Simulation summary

Crystal	Space group	Theory	Lowest ω_opt(Γ) (< 0 if imaginary) [cm-1]	Directionally averaged lattice thermal conductivity κL at 300 K [W/(m·K)]	Directionally averaged lattice thermal conductivity at 300 K without isotope scattering [W/(m·K)]
ordered Hf0.5Zr0.25Ti0.25O2	Imm2	DFT (PBEsol)	50.73	5.498	5.513